Simulation summary

We ran LDA on the (010) surface of orthorhombic ordered Ge0.5Si0.5O2 (space group Cmmm, #65) (slab thickness = 12.2 Å) and found that its calculated electronic band gap is 2.2 eV.
When orthorhombic KRbMg4As2S2 (space group C222, #21) is calculated with optB88-vdW, the calculated electronic band gap is 1.0 eV.
We ran PBEsol+D3(BJ) on Na2CdS2 (space group Ibam) and found that its calculated electronic band gap is 1.7 eV.
We ran r2SCAN on the (010) surface of costibite CoSbS (slab thickness = 9.6 Å) and found that its calculated electronic band gap is 0.0 eV. Experiment gives bulk CoSbS (Pbca) a band gap of 0.69 eV (thermal gap from high-temperature resistivity, Arrhenius fit of resistivity).
When the (11-20) surface of LaYO3 (space group P3m1) (3.8 Å film) is calculated with HSE06@PBE, the calculated electronic band gap is 4.3 eV.
We ran PBE+D3(BJ) on monoclinic Sb2AsPO8 (space group Pm, #6) and found that its calculated electronic band gap is 3.0 eV.
When Cs2Ag4Cl4IBr (space group Pm) is calculated with PW91, the calculated electronic band gap is 2.2 eV.
We ran PBE+D3(BJ) on a nanosheet of monoclinic Li2TeO3 (space group C2/c, #15) (1L) and found that its calculated electronic band gap is 3.9 eV.
We ran PBEsol on the (11-20) surface of trigonal In3As2Sb (space group P3m1, #156) (slab thickness = 4.4 Å) and found that its calculated electronic band gap is 1.3 eV.
We ran HSE06 on cubic ordered Sn0.5Ge0.5 (space group F-43m, #216) and found that its calculated electronic band gap is 0.0 eV.
When willemite-II Si3N4 is calculated with PBEsol, the calculated electronic band gap is 4.0 eV. In the lab, Si3N4 (amorphous) shows a band gap of 5.0 eV (approximate value).
We ran revPBE+D3(BJ) on the (11-20) surface of wurtzite MgO (space group P63mc) (9.9 Å film) and found that its calculated electronic band gap is 3.1 eV. As measured, bulk MgO (Fm-3m) has a band gap of 7.7 eV (direct, optical).